Calculated properties

cubic NiGaV₆ in Pm3̄, superlattice period 1 + 1 | DFT-PBEsol | density of states within about 0.4 eV of the Fermi energy 1.336 states/eV per atom | spin polarisation in the vicinity of the Fermi level 4.11 % | largest single-site spin moment (m_max) 0.173 Bohr magnetons
rhombohedral Al₃Ni₂CoPtRu in R3m, superlattice period 1 + 1 | DFT-PBEsol | density of states within about 0.4 eV of the Fermi energy 0.787 states/eV per atom | spin polarisation in the vicinity of the Fermi level -32.58 % | largest single-site spin moment (m_max) 1.509 Bohr magnetons